| Crystal | System | Method | Remark | Initial-state chemical shift of the O 1s binding energy from its mean in the defect-free film [eV] | Initial-state oxygen 1s core-electron binding energy minus that of the same atom without the defect [eV] |
|---|---|---|---|---|---|
| a-In–Ga–Zn–O with cation ratio In:Ga:Zn = 3:1:2 | O atom (bonded to 4 In; 3.48 Å from the defect) at interstitial H (charge +1; as a hydroxyl; nearest metals Zn at 2.3 Å, Zn at 2.4 Å, In at 2.6 Å, In at 2.6 Å and In at 2.8 Å) | r²SCAN | not checked against measurements; a learned potential made the glass; without the cell's charged background, about 0.2 eV higher per unit of positive charge; with the core hole its sign may differ | 0.61 | 0.30 |